formula & space group & case & method & remark & ionisation energy [eV] & lab value \\
\hline
tetradymite-type Sb2SeTe2 & R-3m & sheet, 2 layers & PBE+D3(BJ) & - & 4.72 & - \\
YNbO4 & P2/c, No. 13 & (010) face, 10.8 Å thick & PBE & - & 6.76 & - \\
vacancy-ordered double perovskite K2PtBr6 & - & (111) face, 12.2 Å thick & HSE06@PBE & - & 7.11 & - \\
rutile-type SiO2 & - & (100) face, 10.6 Å thick & PBE & - & 8.55 & SiO2 (amorphous): ionisation energy 9.4 eV \\
wurtzite GeC & P63mc & (10-10) surface, 11.3 Å film, hydrogen-capped & revPBE+D3(BJ) & - & 4.33 & - \\
SnPt2S2TeSe3 & - & isolated sheet & r²SCAN & doubtful & 5.88 & - \\
corundum-type In2O3 & - & (0001) face, 7.3 Å thick & PBEsol & - & 6.78 & In2O3 (Ia-3): ionisation energy 8.15 eV \\
Ga2SbBi & R3m, No. 160 & (11-20) face, 11.2 Å thick & PBE & - & 4.24 & - \\
tetragonal HfO2 & - & (100) face, 10.8 Å thick & PBE & doubtful: the cells may differ in a second way, such as a distortion that only some of them made, so their differences needn't come from the stated change & 5.88 & - \\
ordered Hf0.5Ti0.5O2 & P21/m, No. 11 & (010) face, 3.8 Å thick & HSEsol & - & 8.77 & - \\
AlSb & - & (110) thin film, around 9 Å in thickness & PBE & - & 4.88 & - \\
GeSiO4 & Cmmm & (100) surface, 15.3 Å film & r²SCAN & - & 8.33 & - \\
WTe2 & - & neutral W-on-Te antisite in a sheet, 36-atom supercell & HSE06 & - & 4.23 & - \\
CdSe & - & (10-10) thin film, ≈11 Å thick, Se → Te substitution at the outermost Se sites & PBEsol & - & 5.07 & - \\
CdZnSb3I & Cc, No. 9 & (010) face, 10.0 Å thick & LDA & - & 4.90 & - \\
ordered AlAs0.5Sb0.5 & R3m, No. 160 & (11-20) face, 6.3 Å thick & PBE & - & 5.04 & - \\
KCl & - & (110) thin film, ≈9 Å thick, K → Rb substitution at the outermost K sites & PBEsol & - & 5.64 & - \\
GaAlP2 & P3m1 & (11-20) surface, 5.7 Å film & SCAN & - & 5.98 & - \\
CdS & P63/mmc, No. 194 & (11-20) face, 7.6 Å thick & HSEsol & - & 6.92 & CdS (phase not stated): ionisation energy 7.26 eV (photothreshold) \\
SrAgAs & P63/mmc & (11-20) surface, 6.7 Å film & r²SCAN & - & 4.08 & - \\
Ga2SeS & R3m & sheet, 2 layers & PBE+D3(BJ) & doubtful & 5.41 & - \\
Ga2AlP2Sb & I-4m2, No. 119 & (100) face, 8.1 Å thick & PBEsol & - & 4.78 & - \\
ordered Hf0.5Zr0.5S2 & P21/c, No. 14 & (010) face, 9.4 Å thick & PBEsol & - & 6.38 & - \\
Ga3Al2NP4 & R3m, No. 160 & (11-20) face, 5.6 Å thick & PBE & - & 5.39 & - \\